With revPBE, we obtain for a 2D form of tin(IV) selenide an ionization energy of 5.97 eV.
Calculations on V_Te (q = 0) (next to 1 Bi and 2 Sb) in a sheet of BiSbTe3 (supercell size: 20 atoms) with PBE+rVV10L (remark: doubtful) yield an ionization energy of 4.71 eV.
With DFT-PBEsol, we obtain for a (001)-oriented surface of hafnium titanate (P-42_1m) (film thickness 12.3 Å) an ionization energy of 5.39 eV.
Calculations on the (110) surface of galena (PbS) (Fm-3m) (10.6 Å film) with DFT-r2SCAN yield an ionization energy of 4.47 eV. Measurements on PbS (Fm-3m) find an ionisation energy of 5 eV (photoemission threshold).